Calculations on the ligand transfer F* + Al(CH3)3 → CH3* + AlF(CH3)2, which hands CH3 to a top Hf atom (originally bonded to 6 F) on a-HfF₄ (cell area 1.39 nm²) with ωB97M-V//r2SCAN+rVV10 (remark: not checked against measurements; one site of one small amorphous model) yield an energy of the most strongly bound state found relative to the separated reactants of -1.77 eV and an energy of the separated products relative to the most strongly bound state found of 1.96 eV. With r2SCAN+rVV10, we obtain for the ligand transfer F* + BCl3 → Cl* + BFCl2, which hands Cl to a top In atom (originally bonded to 6 F) on InF₃ surface with (01-12) orientation (cell area 1.17 nm²) (remark: not checked against measurements) an energy of the most strongly bound state found relative to the separated reactants of -2.17 eV and an energy of the separated products relative to the most strongly bound state found of 1.25 eV. With rev-vdW-DF2//r2SCAN+rVV10, we obtain for the ligand transfer F* + Zn(C2H5)2 → C2H5* + ZnF(C2H5), which hands C2H5 to a top Al atom (originally bonded to 2 O and 2 F) on a-Al₂O₃ surface, F surface density 7.2 nm⁻² (cell area 1.11 nm²) (remark: not checked against measurements; one patch of a glass that a learned potential made; the surface is metastable, as it has a lower form) an energy of the most strongly bound state found relative to the separated reactants of -1.09 eV and an energy of the separated products relative to the most strongly bound state found of 1.66 eV. With HSE06-D3(BJ)//r2SCAN+rVV10, we obtain for the ligand transfer F* + SiHCl(CH3)2 → Cl* + SiHF(CH3)2, which hands Cl to a top Al atom (originally bonded to 5 F) on a-AlF₃ (cell area 1.39 nm²) (remark: not checked against measurements; one site of one small amorphous model) an energy of the most strongly bound state found relative to the separated reactants of -1.53 eV and an energy of the separated products relative to the most strongly bound state found of 1.46 eV.